First-principles data

formula  theory  remark  result
amorphous As43Ge22Se26Te9  DFT-r2SCAN  a learned potential made the glass  static relative permittivity ε_r 13.9
amorphous Ge17Sb11Se72  r2SCAN with HSE06's shift  a learned potential made the glass  optical constant n at 1550 nm 2.678
amorphous 31Al2O3–24Ta2O5–45SiO2 (mol%)  a learned potential  -  volumetric mass density 4.121 g/cc; atom density 68.96 atoms/nm³; mean coordination of the cations 4.486
amorphous Al65La21B14 oxide  r2SCAN+rVV10  a learned potential made the glass  volumetric mass density 3.888 g/cc; elastic modulus (E) 96.3 GPa; average cation coordination 4.83; average bond distance 1.993 Å; E_form -3.26 eV per atom